Calculated properties

We ran PBEsol on Ge₂Si₂TiZr(100) surface (space group C2, No. 5) (6.6 Å film) and found that its average nearest-neighbor distance is 2.599 angstrom, its film thickness (nucleus to nucleus) is 4.531 angstrom and its shortest interatomic distance is 2.507 angstrom.
We ran r2SCAN on ordered Ga₀.₅Al₀.₅As(010) surface (space group Cm, No. 8) (10.0 Å film) and found that its average nearest-neighbor distance is 2.431 angstrom, its film thickness (nucleus to nucleus) is 8.407 angstrom and its shortest interatomic distance is 2.394 angstrom.
When a V(Ge)⁰ center (site 2 of 3) in Ge₃S₄Se₄Si (space group P1, No. 1) (36-atom cell, from the pure elements) is calculated with PET-OMat-S (machine-learned potential), the formation energy is 2.85 eV.
We ran r2SCAN on NbW(010) surface (space group Cmmm, No. 65) (4.6 Å film) and found that its E_vac − E_F is 4.61 eV.
When a freestanding sheet of beta-InSe (3 layers) is calculated with HSE06@PBE, the VBM depth below vacuum is 5.86 eV.
In experiments on NZr (Fm-3m), the work function is 3.9 eV. When rock-salt NZr(110) surface (space group Fm3̄m, No. 225) (9.6 Å film) is calculated with PBEsol, the E_vac − E_F is 2.79 eV.
We ran PBEsol on an Al(P)⁰ center (site 1 of 3) in ordered AlP₀.₇₅As₀.₂₅ (space group Pm, No. 6) (32-atom cell) and found that its total spin magnetic moment of the cell is 1.994 Bohr magnetons and its largest local spin magnetic moment μ_spin is 0.164 Bohr magnetons.
We ran PBE0@PBE on Ca₂IP(112̄0) surface (space group R3̄m, No. 166) (17.2 Å film) and found that its calculated minimum direct band gap is 3.006 eV.
We ran LDA on ordered Mg₀.₅Cd₀.₅S(112̄0) surface (space group P3m1, No. 156) (6.0 Å film) and found that its surface energy is 0.62 J m⁻².
When SSiZr (space group P4/nmm, No. 129) is calculated with PBEsol (remark: doubtful: it includes the strain energy of another functional's geometry), the ΔE_f is -1.35 eV/atom.
When Cd₉HgS₁₂Zn₂ (space group Cm, No. 8) is calculated with PBE, the m_h* (harmonic average over directions) is 0.336 m_0.
When a Liᵢ⁰ center in rutile (O₂Ti) (24-atom cell, O-rich) is calculated with revPBE (remark: doubtful: it includes the strain energy of another functional's geometry), the formation energy is -0.76 eV.
When O₅TaV(010) surface (space group P2₁/m, No. 11) (7.5 Å film) is calculated with HSEsol, the calculated minimum direct band gap is 3.282 eV.
When a V(S)⁰ center in ordered MoS₀.₅Te₁.₅ (space group P3m1, No. 156) (24-atom cell) is calculated with rVV10, the calculated energy gap between occupied and unoccupied states is 0.000 eV.
When a Se(Te)⁰ center (next to 2 Cd and 4 Mg) in Cd₂Mg₂SeTe₃ (space group Pmmm, No. 47) (32-atom cell, from the pure elements) is calculated with r²SCAN+D3(BJ)-ATM (remark: doubtful: it includes the strain energy of another functional's geometry), the formation energy is -0.48 eV.
When the (11-20) surface of O3-NaRhO2 (space group R-3m) (4.7 Å film) is calculated with PBEsol, the surface energy is 1.85 J m⁻².
When ordered AlSe₀.₅S₀.₅ (space group P3m1, No. 156) is calculated with PBE+D3(BJ), the calculated minimum direct band gap is 2.402 eV.
When CuHf₂Ni (space group Amm2, No. 38) is calculated with PBEsol, the lattice parameter a is 4.067 angstrom, the b is 3.218 angstrom, the c is 9.813 angstrom, the D_calc is 12.39 g/cm³, the average nearest-neighbor distance is 2.611 angstrom and the shortest interatomic distance is 2.549 angstrom.
When the (100) surface of TiNbO4 (space group Cmmm) (6.6 Å film) is calculated with optB86b-vdW+U, the E_vac − E_F is 4.70 eV.
We ran HSE06@PBE on InAlO3 (space group R3c) and found that its calculated energy gap is 4.03 eV.
When a Vac(Co)⁰ center in CoSiV (space group F4̄3m, No. 216) (24-atom cell) is calculated with PBE (remark: doubtful: the moment doesn't fit the electron count, so bands are partly filled on this k-mesh), the total spin magnetic moment of the cell is 0.845 Bohr magnetons and the largest local spin magnetic moment μ_spin is 0.178 Bohr magnetons.
When AuPb4 (space group Ccce) is calculated with PBEsol, the DOS within ~0.4 eV of E_F is 0.479 states/eV per atom.
When N₂OTi₂(010) surface (space group Cmc2₁, No. 36) (6.1 Å film) is calculated with PBE, the VBM depth below vacuum is 4.81 eV.
When the (11-20) surface of SnPbGe2 (space group R3m) (4.5 Å film) is calculated with PBE, the VBM depth below vacuum is 4.40 eV.